formula & symmetry & case & theory & remark & formation energy [eV] \\
\hline
AuOCl & R-3 & neutral Cl-on-Au antisite, 36-atom cell, from the pure elements & GAM & doubtful: it includes the strain energy of another functional's geometry & 2.16 \\
ordered TaWS0.5Se3.5 & P3m1, no. 156 & neutral tungsten vacancy (next to 6 Se), 48-atom cell, from the pure elements & SevenNet-0 (machine-learned potential) & doubtful: it includes the strain energy of another functional's geometry & 2.84 \\